Calculated properties

Task: estimate the rev-vdW-DF2 result for the reaction BHOH* → BH* + OH* on Mo(110).
Answer: B-O separation at the saddle point for the dissociating bond 2.12 Å, TS imaginary mode frequency with a frozen slab (absolute value) 299 cm⁻¹, transition-state net Bader charge of the adsorbate -0.91 e and ΔE_ZPE‡ for the forward reaction -0.06 eV